Computed values

| compound | symmetry | theory | computed minimum vertical band gap [eV] |
|---|---|---|---|
| orthorhombic In₃AlAs₂Sb₂ | No. 25 | GW (G0W0 from HSE06) | 0.649 |
| monoclinic Ca₂CuN₂ | No. 12 | B1WC | 1.410 |